At the hybrid DFT (HSE06) level, the N self-interstitial paired with a Ga atom occupying an Al lattice site in aluminum nitride (AlN) (charge +1, spin 1, about Cs symmetry, nucleus: Al with 4 N at 1.86 to 1.90 Å, 5.28 Å from the atom with the most spin, mean of 2 alike) (remark: the isotropic part lacks core polarization) shows a principal ²⁷Al hyperfine value (smallest in size) of 4.07 MHz, a principal ²⁷Al hyperfine value (middle in size) of 4.23 MHz and a principal ²⁷Al hyperfine value (largest in size) of 5.57 MHz.